F-43m InP(110) on P-43m Cu3VS4(110) by r2SCAN+rVV10 => work of separation 0.83 J/m², shortest distance across 2.19 Å, interface dipole -0.62 eV
CdSe/Hg0.0625Cd0.9375S0.4375Te0.5625 on ZnTe(001) by HSE06 + SOC => electron barrier from the first layer into the second 0.210 eV, hole barrier from the first layer into the second -0.499 eV, theoretical first layer's gap 1.381 eV, theoretical second layer's gap 1.092 eV
P21/m ZrTe3(10-1) on P-43m Cu3TaS4(110) by r2SCAN+rVV10 => shortest distance across 2.51 Å, interface dipole -0.34 eV
LaAlO₃(110) (Pm-3m)/WSi₂(001) (I4/mmm), which rearranged by r2SCAN+rVV10 (remark: this method missed its lab check) => static permittivity of the film along the normal 29.6